Computed values

According to PBEsol + non-self-consistent spin-orbit coupling on rescaled r2SCAN geometries, an unsupported (111) film with a thickness of 0.71 nm, made of cubic Ag (Fm-3m) (3 atomic layers, 300 K, current along [1-21]) (remark: not checked against measurements) has a G_ball/W (ΔEF = -0.2 eV) of 8.08 G₀/nm, a G_ball/W (ΔEF = -0.1 eV) of 8.22 G₀/nm, a G_ball/W (ΔEF = +0.1 eV) of 8.60 G₀/nm and a G_ball/W (ΔEF = +0.2 eV) of 8.51 G₀/nm.

According to transition-state theory on HSE06-D3(BJ)//r2SCAN+rVV10, MoOF4 adsorbed on amorphous Al2O3 with 7.2 OH per nm² (1.11 nm² cell) (remark: not checked against measurements; one patch of a glass that a learned potential made; the reference surface relaxed to a lower form; the slab has a lower form) has an activation energy of non-dissociative desorption at 250 °C (Arrhenius) of 1.99 eV, a log10(k_des/s⁻¹) for molecular desorption at 150 °C of -6.2, a log10(k_des/s⁻¹) for molecular desorption at 250 °C of -1.7, a log10(k_des/s⁻¹) for molecular desorption at 350 °C of 1.4 and a log10(k_des/s⁻¹) for molecular desorption at 450 °C of 3.6.

At the r2SCAN+rVV10 level, the reaction N-GaMe2* + H → N-GaMe* + CH4 (ligand's removal by a hydrogen atom; following N-H* + GaMe3 → N-GaMe2* + CH4; the grafted Ga is bonded to one N and one NH2 of the surface) on GaN(10-10) with NH2 on every surface Ga and H on every surface N, one per atom (0.99 nm² cell) (remark: not checked against measurements; that state lies past the path's highest saddle) shows an adsorption energy prior to reaction, negative for binding of -0.06 eV.

According to rev-vdW-DF2//r2SCAN+rVV10, rearranged OH-terminated amorphous SiO2 with 1.4 OH/nm² replaced by Cl (1.45 nm² cell) (remark: one patch of a glass that a learned potential made) has a vacuum level offset between the modified and unmodified surfaces (modified minus unmodified), referenced to the bulk-like region of the slab of 0.27 eV.